compound & space group & case & method & remark & result \\
\hline
the gas-phase ion-pair formation e⁻ + PH2(SiH3) → PH2⁻ + SiH3⁺ + e⁻ & - & - & r2SCAN-D4//ωB97X-D3(BJ) & not checked against measurements & thermochemical threshold Eth(0 K) 10.03 eV \\
polar orthorhombic (Pca21) Hf0.5Zr0.5O2 with Sb on 6.25% of the cation sites and compensating vacancies on 1.56% of the O sites & - & stress-free, one quasi-random Hf15Zr15Sb2O63 cell, uniform polarization reversal with the polar and spacer layers swapping roles & r2SCAN+rVV10 & not checked against measurements & energy difference between the reversed and initial states at fixed dopant positions 23.2 meV per formula unit; half the switched polarization along c 46.9 μC/cm2 \\
dissociation of an isolated GeH₂F₂ molecule into GeHF₂ and H⁻ upon capture of a free electron & - & - & B2GP-PLYP-D3(BJ)//ωB97X-D3(BJ) & not checked against measurements & thermochemical threshold Eth(0 K) 2.98 eV \\
gaseous MoCl4(OEt) & - & name: tetrachloro(ethoxo)molybdenum & ωB97M-V without VV10//ωB97X-D3(BJ) & not checked against measurements & orientationally averaged static electronic polarizability 20.3 Å^3 \\
bare amorphous InGaZnO4 & - & Cl atom (bonded to Si; one of 2 alike) of intact adsorbed SiHCl3, coverage 0.86 per nm² & r2SCAN ΔSCF on r2SCAN+rVV10 geometries & not checked against measurements; one small patch, and a learned potential made the glass; partly dissociated, with a bond stretched by over 18%; at best metastable, as a reacted form is lower & Cl 2p3/2 core-level shift with respect to Si-bound Cl in gaseous SiHCl₃ -0.82 eV; initial-state part of BE(Cl 2p3/2) − BE(2p3/2 of Si-bonded Cl in SiHCl₃ gas) 0.40 eV; electronic relaxation part of the chlorine 2p3/2 XPS shift, referenced to Cl attached to Si in SiHCl₃ vapour -1.22 eV \\
gaseous HfOBr & - & name: bromooxohafnium & ωB97M-V//ωB97X-D3(BJ) & - & Hf 6s component of the MO hosting the attached electron after geometry relaxation of the anion 67 %; Hf 5d component of the MO hosting the attached electron after geometry relaxation of the anion 17 %; contribution from outside the free atoms' occupied shells to the extra electron's orbital in the optimised anion 10 %; root-mean-square orbital radius r_rms of the excess electron (relaxed anion) 2.1 angstrom \\
elementary step CH₃NCNCH₂* + * → CH₃NCN* + CH₂* on Si-terminated CoSi₂(111) & - & - & rev-vdW-DF2 & not checked against measurements & reaction energy for separately adsorbed reactants and products -0.14 eV \\
gaseous Re(O)Me & - & name: methyloxorhenium & ωB97X-D3(BJ) & - & rhenium–oxygen distance 1.662 angstrom; rhenium–carbon distance 2.055 angstrom; carbon–rhenium–oxygen angle 123 ° \\
reaction SiN(CH3)2* → N(CH3)2* + Si* on Si-terminated MnP-type RhSi(011) (axes b < a < c) & - & - & harmonic transition-state theory on optB88-vdW//rev-vdW-DF2 & the same calculation in rev-vdW-DF2 missed its lab check on barriers & log10 k_fwd (s⁻¹) at 200 °C 11.7; log10 k_fwd (s⁻¹) at 300 °C 12.0; log10 k_fwd (s⁻¹) at 400 °C 12.1; log10 of the reverse rate constant in s⁻¹ at 300 °C, per site at unit coverages 9.8 \\
amorphous multicomponent oxide with In, Ga and Zn cations in a mole ratio of 1:3:2 & - & O atom (neighbours Ga at 1.81 Å (which has 4 O), Ga at 1.82 Å (4 O); 3.42 Å from the defect) at an O vacancy holding one H (charge -1; as H on metal; the missing O was bonded to 1 In, 1 Ga and 1 Zn; nearest metals Zn at 1.5 Å, Ga at 1.6 Å, In at 2.4 Å, Ga at 3.1 Å and Zn at 3.3 Å) & HSE06 ΔSCF on r2SCAN geometries & not checked against measurements; a learned potential made the glass; the structure isn't a minimum in HSE06; metals trap two of the electrons, and in HSE06 such forms are almost never as stable as charge +1; without the cell's charged background, about 0.2 eV higher per unit of positive charge & O 1s core-level shift (CLS) from the mean O binding energy in the pristine film -0.68 eV \\
the aqueous cleavage of the Ge-Si bond of Ge(SiH3)2F-SiH3 (a cluster model of SiGe) by F⁻ & - & 3 further explicit waters, etchant at 1 mol/L, direct path with no adduct & ωB97M-V/SMD//B3LYP-D4 & this method missed its lab check; ωB97M-V's barriers for Ge and SiGe are far above those from measured etch rates & Gibbs free energy barrier at 25 °C (largest rise from the reactants or any preceding minimum) 146.3 kJ mol⁻¹; log10 of the Eyring rate constant per bond (s⁻¹) at 25 °C and 1 M etchant -12.8; Eyring log(k2/M⁻¹ s⁻¹) per bond at 25 °C and infinite dilution -12.8 \\
aqueous oxidation of the Si-Si bond of Si(BH3⁻)(SiH3)(OH)-SiH3 (a cluster model of silicon with boron) by HO2⁻ & - & alternative to the lowest reaction path found, via single-step oxidation, 3 extra explicit waters, c(etchant) = 1 mol/L & ωB97M-V/SMD//B3LYP-D4 & this method missed its lab check; continuum solvation is poor at so high a charge & Gibbs free energy barrier at 25 °C (largest rise from the reactants or any preceding minimum) 66.5 kJ mol⁻¹ \\
amorphous In-Ga oxide (In:Ga = 1:1) & - & O atom (bonded to 3 In; 3.14 Å from the defect) at an O vacancy (charge 0; the missing O was bonded to 3 Ga; nearest metals Ga at 1.5 Å, Ga at 1.7 Å, Ga at 2.5 Å, In at 3.0 Å and Ga at 3.3 Å) & LAK on r2SCAN geometries & such values missed their lab check; a learned potential made the glass & electric quadrupole coupling constant C_Q of the O-17 nucleus 3.82 MHz \\
polar orthorhombic (Pca21) ZrO2 with La on 12.5% of the cation sites and compensating vacancies on 3.12% of the O sites & - & stress-free, one quasi-random Zr28La4O62 cell, single domain, axis 1 the long one and 3 along the polarization as counted from fluorite & r²SCAN & not checked against measurements; the polar phase is strongly distorted & C11 278 GPa; C22 365 GPa; C33 353 GPa; C23 129 GPa; C13 90 GPa; C12 112 GPa \\
amorphous HfO₂ film surface with an areal OH density of 6.7/nm² & - & reaction O-H* + Hf(MeCp)2Me2 → O-Hf(MeCp)Me2* + MeCpH (Hf(MeCp)2Me2 = dimethylbis(methylcyclopentadienyl)hafnium), at a gas pressure of 10 Pa, in a 1.19 nm² simulation cell & transition-state theory on ωB97M-V//r2SCAN+rVV10 & r2SCAN+rVV10 missed its lab check on sticking probabilities; a lower path may exist; crowded by its periodic images; one patch of a glass that a learned potential made; with estimated vibrations & common logarithm of the net per-site reaction rate in s⁻¹ at 150 °C, competition from other reactions ignored -7.2; common logarithm of the net per-site reaction rate in s⁻¹ at 250 °C, competition from other reactions ignored -4.0; common logarithm of the net per-site reaction rate in s⁻¹ at 350 °C, competition from other reactions ignored -3.5; common logarithm of the net per-site reaction rate in s⁻¹ at 450 °C, competition from other reactions ignored -3.4 \\
wurtzite-structure AlN with 33.3% of its cation sites occupied by Gd & - & biaxially strained (+3%) (0001) film, single Al₃₂Gd₁₆N₄₈ SQS, coherent polarization reversal through the layered hexagonal phase & r²SCAN & the same calculation in r2SCAN+rVV10 missed its lab check; real films switch at far lower fields & Ec,int from the path's maximum slope, forward direction 23.7 MV/cm; backward-switching intrinsic Ec, from the steepest gradient of the energy–polarization path 24.2 MV/cm \\
the aqueous cleavage of the Si-Si bond of Si(SiH3)(OH)2-SiH3 (a cluster model of silicon) by water (helped by F⁻) & - & 3 further explicit waters, etchant at 1 mol/L, associative path & PBE0-D3(BJ)/SMD//B3LYP-D4 & this method missed its lab check & Gibbs free energy change from the separated reactants to the product complex at 25 °C -86.4 kJ mol⁻¹ \\
1,3-CHD/Ru(101̄5) & - & chd: 1,3-cyclohexadiene & optB88-vdW//rev-vdW-DF2 & the same calculation in rev-vdW-DF2 missed its lab check & adsorption energy (negative values indicate binding) -2.97 eV; formation energy with CH₄(g) and H₂(g) as reference states 3.54 eV \\
tetragonal Au₂Be & I4/mmm & - & GGA-PBEsol & not checked against measurements & AFS (sum of spin-up and spin-down) 35.4 Å⁻²; average Fermi velocity 12.8 ×10⁵ m/s; N(EF) 0.244 states/(eV atom) \\
MoSi₂(101̄1) surface reaction HCN* → CH* + N* (hexagonal crystal structure, Si-terminated slab) & - & - & RPBE//rev-vdW-DF2 & a much lower path may exist & ETS − EIS, with the adsorbed reactant as initial state 1.57 eV; TS energy vs. gas-phase reactant 0.41 eV \\
aluminum- and gallium-doped Pca2_1 Hf₀.₅Zr₀.₅O₂ with the two dopants on 6.25% and 6.25% of the cation sites respectively and 3.12% of the O sites vacant for charge compensation & - & zero stress, single Hf₁₄Zr₁₄Al₂Ga₂O₆₂ SQS, single domain, axis 1 ∥ long axis, axis 3 ∥ P (fluorite reference) & r²SCAN & not checked against measurements; the polar phase is strongly distorted & C11 291 GPa; C22 362 GPa; C33 363 GPa; C23 125 GPa; C13 83 GPa; C12 115 GPa \\
decomposition CH₃CH(CH₃)NC(CH₃)NC(CH₃)CH₃* → CH₃CH(CH₃)NC(CH₃)NC(CH₂)CH₃* + H* over Ni-terminated δ-Ni₂Si(100), indexed with b < a < c & - & - & r2SCAN+rVV10//rev-vdW-DF2 & not checked against measurements & reaction energy for separately adsorbed reactants and products -0.11 eV \\
isolated neutral S–Ru atom pair & - & lowest electronic state found, unrestricted calculation & scalar-relativistic r2SCAN & - & expectation value of the total spin-squared operator S² at r = 2 Å 6.01 \\
P21/c Hf₀.₅Zr₀.₅O₂ with 6.25% of the cations replaced by Sc, charge-balanced by O vacancies at 1.56% site concentration & - & film constrained in plane to the (111) net of the polar phase, biaxially strained by -1%, own lowest-energy orientation, alloy modeled by one Hf₁₅Zr₁₅Sc₂O₆₃ SQS & r2SCAN+rVV10 & the monoclinic phase is strongly distorted & volume/cation 34.75 Å^3; average biaxial film stress σf (compressive negative) 0.5 GPa \\
gaseous Nb(O)H3 & - & name: trihydridooxoniobium & ωB97M-V//ωB97X-D3(BJ) & - & contribution of hydrogen 1s atomic orbitals to the molecular orbital that loses an electron on vertical ionization 59 %; contribution of niobium 4d atomic orbitals to the molecular orbital that loses an electron on vertical ionization 31 %; contribution of oxygen 2p atomic orbitals to the molecular orbital that loses an electron on vertical ionization 6 %; r_rms of the orbital vacated on vertical ionisation 1.6 angstrom \\
isolated slab with 5 metal-atom layers built from bulk antipolar Pbca ZrO₂ in the (100) orientation & - & indices in the a, b, c = 10.1, 5.3, 5.1 Å setting, adsorbate-free & r2SCAN+rVV10 & not checked against measurements; it may have no barrier to the lower form; only metastable & effective co-ordination number of cation layer 1, counting inwards from the face whose vacuum level is higher 5.4; effective co-ordination number of cation layer 2, counting inwards from the face whose vacuum level is higher 6.8; effective co-ordination number of cation layer 3, counting inwards from the face whose vacuum level is higher 6.2; effective co-ordination number of cation layer 4, counting inwards from the face whose vacuum level is higher 6.4; effective co-ordination number of cation layer 5, counting inwards from the face whose vacuum level is higher 4.9 \\
gaseous InMe3(NCMe)⁺ & - & doublet, cation of: (acetonitrile)trimethylindium & ωB97X-D3(BJ) & - & zero-point energy EZP 4.136 eV \\
germanium-doped Hf₀.₅Zr₀.₅O₂ in the polar Pca2_1 phase, Ge on 6.25% of cation sites & - & Hf₁₅Zr₁₅Ge₂O₆₄ SQS (one configuration), (001) film strained biaxially by +2%, collective polarization reversal with role reversal of polar and spacer layers & r2SCAN+rVV10 & not checked against measurements; the path passes a structure below both polar states & ferroelectric switching barrier 2.1 meV per formula unit \\
an isolated pair of neutral B and V atoms & - & lowest electronic state found, relative to the separate atoms & scalar-relativistic PBE0 & not checked against measurements & V(r = 0.8 Å) 53.62 eV; V(r = 0.9 Å) 30.55 eV; V(r = 1 Å) 17.22 eV; V(r = 1.1 Å) 9.575 eV; V(r = 1.2 Å) 5.070 eV; V(r = 1.3 Å) 2.300 eV \\
Dy-doped, O-deficient anatase TiO₂ (2 Dy_Ti + 1 V_O in 8 f.u.) & - & most stable ordering identified (P1), optimized at zero stress, undistorted anatase axes labeled so that a ≤ b, single-domain state at 0 K and fixed strain & GGA-PBEsol & the same calculation in r2SCAN+rVV10 missed its lab check; the anatase cell is probably only metastable; the anatase cell is partly reconstructed & ⟨εs⟩ 21.7; static dielectric constant along a 18.5; static relative permittivity along the b axis 25.0; zero-frequency relative permittivity for E ∥ c 21.6 \\
Be-doped rock-salt MgO (2 Be replacing Mg in 16 formula units) & - & model: one quasi-random cell, film orientation: (111), biaxial strain: +1%, space group: P1 & r2SCAN+rVV10 & not checked against measurements & effective coordination number (ECoN) of Mg 5.8; maximum atomic displacement of Mg relative to its ideal position 0.13 angstrom; maximum atomic displacement of O relative to its ideal position 0.21 angstrom \\
Si₃Ge (space group P-4m2) in which B replaces 3.12% of the Ge atoms (3.8×10²⁰ cm⁻³) & - & periodically doped ordered alloy, neutral impurities, r2SCAN cell parameters from before doping, excluding SOC & LAK on r2SCAN geometries & not checked against measurements & VBM energy of the doped crystal relative to the pristine VBM, after alignment at the host cores 0.037 eV; spectral weight PKm(k) of the valence band edge state 99 %; VBM weight on B 1.1 %; energy shift of the bottom of the conduction band on doping, with the cores of the host atoms lined up 0.039 eV; band-unfolding weight of the CBM state 98 %; projection of the CBM state onto B 0.3 % \\